Simulation summary

compound & symmetry & system & theory & remark & result \\
\hline
Ga(NMe2)3 adsorbed on hydroxylated wurtzite ZnO(10-10), with 3.0 terminal OH, 3.0 bridging OH and 3.0 H2O per nm² & - & coverage 0.75 per nm², reacted: GaC6H19N3 (with H from the surface, on O) & rev-vdW-DF2//r²SCAN+rVV10 & not checked against measurements; counts from the monomer, though the vapour can be largely dimers; other products may be lower & reactive adsorption energy from the gas (negative if exothermic) -2.07 eV \\
perovskite CaTiO$_3$:Mg (1 Mg_Ca per 8 f.u.) & - & stress-free, space group Pm & r²SCAN+rVV10 & not checked against measurements & mean bond length of Ca 2.443 Å; shortest bond of Ca 2.286 Å; effective coordination number of Ca 7.6; largest displacement of Ca from its ideal site 0.29 Å; mean bond length of Mg 2.123 Å; shortest bond of Mg 2.029 Å \\
LaMgSi2 & I41/amd & r2SCAN structure & PBEsol + Boltzmann transport with a constant mean free path & the same calculation in r2SCAN missed its lab check; so anisotropic that a polycrystal's value can lie far from the mean & ordinary weak-field Hall coefficient at 295 K (negative if electron-like) (field along a) -2.20 ×10⁻¹⁰ m³/C; ordinary weak-field Hall coefficient at 295 K (negative if electron-like) (field along c) -4.66 ×10⁻¹⁰ m³/C; ordinary weak-field Hall coefficient at 295 K (negative if electron-like) (averaged over directions) -3.02 ×10⁻¹⁰ m³/C \\
silicon (001) (clean, 2x1 reconstruction) & - & band of the symmetric Si-H stretch of SiH2 bonded to Si (one mode per cell) at the reacting site after the step Si2H6(g) → Si2H5* + H* (at the two atoms of one dimer (bare Si and bare Ge)), cell area 2.4 nm² & PBEsol & the product may have lower forms & mean length of the stretching bonds 1.504 Å \\
OH-covered wurtzite CoO(0001) (5.7 bridging OH/nm²) as a model for the native oxide on Co & - & reaction O-H* + SiMe3(NMe2) → O-SiMe3* + HNMe2 (SiMe3(NMe2) = (dimethylamino)trimethylsilane), 1.40 nm² supercell & r²SCAN+rVV10 & - & length of the new Si-O bond in the product 1.65 Å \\
reduced-density amorphous InGaZnO$_4$ (ρ = 4.75 g cm⁻³) & - & O atom (bonded to 3 In and 1 Zn at 2.07 to 2.27 Å), quenched structure 1, no defects & r2SCAN & such values missed their lab check; a learned potential made the glass; the sign means little, as η is near 1 & quadrupole coupling C_Q of ¹⁷O -3.07 MHz; field-gradient asymmetry η 0.95 \\
monoclinic hafnium(IV) oxide & - & tungsten at the hafnium position, total spin moment of 2 μB in the -2 charge state and 1 μB in the -3 charge state, with a metastable structure in the -2 charge state & HSE06 & one charge is never the lowest (negative U); the same atoms are lower as another defect; one vibration describes it poorly; the host also self-traps holes; such values missed their lab check & emission width at 0 K (hole capture at charge -3) 0.44 eV \\
gaseous GaMe2(SiCl3) & - & name: dimethyl(trichlorosilyl)gallium & binary-encounter-Bethe (BEB) theory on Hartree-Fock orbitals with an ωB97M-V threshold & not checked against measurements & electron-impact ionization rate coefficient (Maxwellian electrons, kT = 2 eV) 4e-16 m³/s; electron-impact ionization rate coefficient (Maxwellian electrons, kT = 3 eV) 3.5e-15 m³/s; electron-impact ionization rate coefficient (Maxwellian electrons, kT = 5 eV) 2.5e-14 m³/s; electron-impact ionization rate coefficient (Maxwellian electrons, kT = 10 eV) 1.4e-13 m³/s \\
stack of amorphous SiO2 on β-Ga2O3(010) & - & at interface 2 & r2SCAN & one small model of the interface; the same calculation in HSE06 missed its lab check & valence band offset (VBM of β-Ga2O3 less that of amorphous SiO2) -0.24 eV; conduction band offset (CBM of amorphous SiO2 less that of β-Ga2O3) 3.58 eV \\
Si$_{30}$C$_{10}$O$_{55}$H$_{30}$ supercell representing OSG (SiCOH) with 1 terminal methyl per 3 Si & - & one CO molecule, at one supercell's bottleneck, with a closest C–H contact of 2.41 Å and its centre 0.71 Å from the nearest atom of the empty host & PBE0-D3(BJ) on r²SCAN+rVV10 geometries & not checked against measurements; the glass is a bond-switching model; the gas only turns or shifts at the saddle; a lower path may be missing & barrier to permeation (highest point of the easiest path through the glass, relative to the free gas) 0.50 eV; barrier to diffusion (highest point of the easiest path through the glass, relative to the lowest site) 0.77 eV \\
CuAuSn & I4/mmm & - & r2SCAN & not checked against measurements & squared Drude plasma energy (along a) 63.4 eV²; squared Drude plasma energy (along c) 34.0 eV² \\
the reaction SiN(CH3)2* + H* → HN(CH3)2* + Si* on Si-terminated PtSi(011) (axes b < a < c) & - & - & optB88-vdW//rev-vdW-DF2 & the same calculation in rev-vdW-DF2 missed its lab check; the saddle is only one stage's, and another may be higher; DFT didn't follow the whole path & activation barrier from the separately adsorbed reactants 1.57 eV \\
gas-phase reaction SiF3(OAc) → SiF3 + OAc & - & - & a collision-limit estimate on ωB97M(2)//PBE0-D3(BJ) & not checked against measurements & log10 of an upper bound on the high-pressure rate constant in s⁻¹ (200 °C) -38.1; log10 of an upper bound on the high-pressure rate constant in s⁻¹ (300 °C) -28.0; log10 of an upper bound on the high-pressure rate constant in s⁻¹ (400 °C) -20.9 \\
fcc lanthanum metal & - & r2SCAN-relaxed structure & PBEsol + Boltzmann transport with a constant mean free path & the same calculation in r2SCAN missed its lab check; the structure isn't fully relaxed; the lattice has imaginary phonons at 295 K in one or more functionals & ordinary weak-field Hall coefficient at 295 K (negative if electron-like) -0.194 ×10⁻¹⁰ m³/C \\
gas-phase reaction Zn(acac)2(C2H4) → Zn(acac)2 + C2H4 & - & acac: acetylacetonato & CCSD(T)//PBE0-D3(BJ) & not checked against measurements; a ligand is only loosely held & bond dissociation enthalpy at 298 K 13.5 kJ/mol \\
regular Si-Si bond near the interface of SiO2 on Si(001) under 1.5% biaxial compression & - & 1.5 Å on the Si side of interface 1, site with 1 O and 3 Si bonded neighbours & HSE06 & one site in one model; one charge is only metastable; a lower state of another sort isn't counted; this method missed its lab check; includes rebonding & mass-weighted displacement ΔQ between the charge states (+2/0) 8.8 amu^½ Å \\
aqueous protolysis reaction [Fe(C$_2$H$_3$N$_3$)(H$_2$O)$_5$]³⁺ ⇄ [Fe(C$_2$H$_3$N$_3$)(OH)(H$_2$O)$_4$]²⁺ + H⁺ & - & ligand, in any protonation state: 1,2,4-triazole & ωB97M-V/C-PCM//B3LYP-D4 with no outer waters and a literature proton hydration energy & the same calculation in ωB97M-V/SMD missed its lab check & pKa at 25 °C -13.7 \\
the gas-phase dissociation Ga(CH2tBu)Cl2⁺ → GaCl2 + CH2tBu⁺ (rearranged) & - & - & ωB97M-V//ωB97X-D3(BJ) & not checked against measurements & dissociation energy at 0 K 0.05 eV \\
electron-impact ion-pair formation from gas-phase SiF(NH$_2$) yielding SiF⁺ and NH$_2$⁻ & - & - & r²SCAN-D4//ωB97X-D3(BJ) & not checked against measurements & thermochemical threshold energy at 0 K 11.50 eV \\
the gas-phase reaction ZrEt4 + H2O → ZrEt3(OH) + C2H6 & - & - & transition-state theory on r²SCAN-D4//PBE0-D3(BJ) & not checked against measurements; the reactants first form a complex; the barrier from the reactants' complex may be much higher & log10 of the rate per molecule in s⁻¹ under 100 Pa of the co-reactant (200 °C) 4.3; log10 of the rate per molecule in s⁻¹ under 100 Pa of the co-reactant (300 °C) 3.8; log10 of the rate per molecule in s⁻¹ under 100 Pa of the co-reactant (400 °C) 3.5 \\
amorphous indium-zinc oxide (1:1 In:Zn) & - & O atom (neighbours Zn at 1.95 Å (which has 4 O), Zn at 2.04 Å (4 O), In at 2.21 Å (5 O), In at 2.23 Å (6 O)), quenched sample no. 3, free of defects, convolved with a 1 eV broadening function, energies calibrated on the observed peak of ZnO & r²SCAN with half a core hole & not checked against measurements; a learned potential made the glass & peak cross-section of the O K-edge absorption (1st of 3 peaks) 1.07 Mb; peak cross-section of the O K-edge absorption (2nd of 3 peaks) 1.04 Mb; peak cross-section of the O K-edge absorption (3rd of 3 peaks) 0.47 Mb \\
HfO$_2$:Ce (Pca2₁, Ce on 12.5% of cation sites) & - & (111) thin film under 0% biaxial strain, one quasirandom Hf$_{28}$Ce$_4$O$_{64}$ supercell & r²SCAN+rVV10 & - & effective coordination number of Ce 6.7; mean bond length of Ce 2.268 Å; effective coordination number of Hf 6.8; mean bond length of Hf 2.136 Å; effective coordination number of O 3.4; mean bond length of O 2.147 Å \\
gaseous Sn(OtBu) & - & name: (tert-butoxo)tin & ωB97M-V//ωB97X-D3(BJ) & - & change in the cation's energy on relaxing from the neutral's geometry -0.25 eV; change in the anion's energy on relaxing from the neutral's geometry -0.14 eV \\
Rh growth on the Rh(111) surface by thermal ALD with Rh(acac)3/O$_2$/CH$_3$OH cycles & - & doses: 10 Pa for 2 s then 100 Pa for 10 s then 100 Pa for 10 s, with 5 s purges, acac: acetylacetonate & a mean-field microkinetic model on rev-vdW-DF2 (worse than guessing on published processes) & this model missed its lab check; the model has no sink for the precursor's carbon, so any that stays limits growth; no growth of Rh, with solid C favoured; that may be false, as this functional puts deposition too far uphill & net Rh growth per cycle (100 °C) 0.011 atoms/nm² \\